Calculated properties

PBEsol predicts that O grain-boundary diffusion in the Σ = 11 (113)[1-10] symmetric tilt GB of FCC Ag (remark: the same calculation in r2SCAN missed its lab check) has an interstitial O migration energy along [1-10] of 0.81 eV and an interstitial O migration energy along [33-2] of 0.86 eV. PBEsol gives O diffusion along the bcc W Σ5[001](310) STGB (remark: the same calculation in r2SCAN missed its lab check) an interstitial O migration energy along [001] of 0.90 eV and an interstitial O migration energy along [1-30] of 1.45 eV. PBEsol predicts that O diffusing along the (11-21)[1-100] STGB of hcp Ti (remark: the same calculation in r2SCAN missed its lab check) has an interstitial O migration energy along [1-100] of 1.93 eV and an interstitial O migration energy along [11-2-6] of 1.93 eV. PBEsol gives diffusion of O along the Σ9 (221)[1-10] symmetric tilt grain boundary of fcc Au (remark: the same calculation in r2SCAN missed its lab check) an interstitial O migration energy along [1-10] of 0.07 eV and an interstitial O migration energy along [11-4] of 0.74 eV. r2SCAN predicts that O diffusion along the coincidence interface of Ir(111) with bcc Ta(110) (6:5 interface supercell, azimuthal rotation 19.5°, misfit strain of 0.8% and -1.3% taken up by Ta) (remark: this method missed its lab check; an idealized interface; the defect probably lies lower away from the interface) has an interstitial O migration energy along [-101] of 0.07 eV and an interstitial O migration energy along [1-21] of 3.63 eV.